First-principles data

With DFT (PBE), we obtain for BP (Fm-3m) a net magnetic moment of 0.00 μB/atom.
With r2SCAN+rVV10, we obtain for AgCoCl4 (P-1) a net magnetic moment of 0.00 μB/atom.
Calculations on Nb5Ba2O8 (P4/mmm, #123) with DFT (r2SCAN) yield a net magnetic moment of 0.00 μB/atom.
Calculations on Al(CO3)F (P-6) with DFT (r2SCAN) yield a net magnetic moment of 0.00 μB/atom.
With DFT (r2SCAN), we obtain for PdKCs7P (Pm, #6) a net magnetic moment of 0.00 μB/atom.
With DFT (r2SCAN), we obtain for iron(II) orthosilicate (Pnma, #62) a net magnetic moment of 0.00 μB/atom.
Calculations on Ba5Mn2Te2F10 (R-3m) with DFT (r2SCAN) yield a net magnetic moment of 0.00 μB/atom.
Calculations on cobaltous oxide (R3m, #160) with r2SCAN+U yield a net magnetic moment of 0.00 μB/atom.
Calculations on MoFe4Ba3O12 (P1, #1) with r2SCAN+U yield a net magnetic moment of 0.00 μB/atom.
With r2SCAN+rVV10, we obtain for GeSb2O6 (P312, #149) a net magnetic moment of 0.00 μB/atom.
With DFT (PBEsol), we obtain for D03 Mg3Y a net magnetic moment of 0.00 μB/atom.
Calculations on NiLaLi2O4 (I-42m, #121) with r2SCAN+U yield a net magnetic moment of 0.38 μB/atom.